We ran DFT (r2SCAN) on a (01$\bar{1}$2)-oriented surface of rhombohedral CaNi$_4$O$_8$ (space group R$\bar{3}$m) and found that its surface energy per unit area is 0.94 J m-2.
We ran DFT (r2SCAN) on a (100)-oriented surface of orthorhombic Th$_2$Al$_2$C$_3$ (space group Pnnm) and found that its surface energy per unit area is 1.57 J m-2.
When a (110)-oriented surface of tetragonal Cu$_2$BeI$_4$ (space group I$\bar{4}$2m) is calculated with r2SCAN+rVV10, the surface energy per unit area is 0.28 J m-2.
We ran DFT (r2SCAN) on a ZnNi3YB(0001) slab (space group P6/mmm) (nonmagnetic calculation) and found that its surface energy per unit area is 1.72 J m-2.
We ran DFT (r2SCAN) on a (100)-oriented surface of monoclinic Rb$_2$Lu$_4$Cu$_4$S$_9$ (space group C2/m) and found that its surface energy per unit area is 0.54 J m-2.
When a (210)-oriented surface of orthorhombic MgGeN$_2$ is calculated with r2SCAN+rVV10, the surface energy per unit area is 2.19 J m-2.
When a (211)-oriented surface of orthorhombic CaPbAl$_4$O$_8$ (space group Imm2) is calculated with DFT (r2SCAN), the surface energy per unit area is 1.47 J m-2.
When a (40$\bar{1}$)-oriented surface of monoclinic TeBr (space group C2/m) is calculated with r2SCAN+rVV10, the surface energy per unit area is 0.17 J m-2.